First-principles data

When the reaction Co(CO)3(NO) → O* + C3CoNO3* on bare TiN(100) (1.16 nm² cell) is calculated with r2SCAN+rVV10 (remark: not checked against measurements; other bonds change too), the reaction energy from the separated reactants to the adsorbed products, with the surface annealed is -3.50 eV.
We ran HSE06-D3(BJ)//r2SCAN+rVV10 on the reaction O-H* + HfCp(NMe2)3 → O-Hf(C5H5)(NMe2)2* + HNMe2 (HfCp(NMe2)3 = (cyclopentadienyl)tris(dimethylamido)hafnium) at a full inhibitor layer of trimethoxy(phenyl)silane (bound by SiPh(OMe)3 + H* → SiC8H11O2* + CH4O; 2.5 per nm²), less one molecule per cell, on amorphous HfO2 with 6.7 OH per 100 Å² of surface (1.19 nm² of surface per supercell) (remark: not checked against measurements; a surface atom is drawn up, over an unknown barrier; one patch of a glass that a learned potential made; the reference layer relaxed to a lower form) and found that its final-state energy with products adsorbed, relative to reactants at infinite separation is -0.60 eV and its overall reaction energy, separated reactants to separated products is -0.47 eV.
We ran rev-vdW-DF2//r2SCAN+rVV10 on the reaction [C4H10O3Si]H* + HfCp(NMe2)3 → [C4H10O3Si]Hf(C5H5)(NMe2)2* + HNMe2 (HfCp(NMe2)3 = (cyclopentadienyl)tris(dimethylamido)hafnium) at a full inhibitor layer of butyltrihydroxysilane (bound by Si(nBu)(OH)3 → SiC4H11O3* + ½ H2; 5.1 per nm²), less one molecule per cell, on clean Ru(0001) (1.57 nm² of surface per supercell) (remark: not checked against measurements; a product has no bond to the surface, and might desorb; the reference layer relaxed to a lower form) and found that its final-state energy with products adsorbed, relative to reactants at infinite separation is 0.40 eV.
When the reaction Hf(MeCp)2Me(OMe) → Hf(MeCp)2(OMe)* + Me* (opening one of the surface's Si-O bonds; Hf(MeCp)2Me(OMe) = methoxo(methyl)bis(methylcyclopentadienyl)hafnium) on dried amorphous SiO2 surface exposing strained Si sites (free OH density 1.4 nm⁻²) (1.45 nm² of surface per supercell) is calculated with optB88-vdW//r2SCAN+rVV10 (remark: not checked against measurements; one patch of a glass that a learned potential made; the slab has a lower form), the reaction energy from the separated reactants to the adsorbed products, with the surface annealed is -3.66 eV.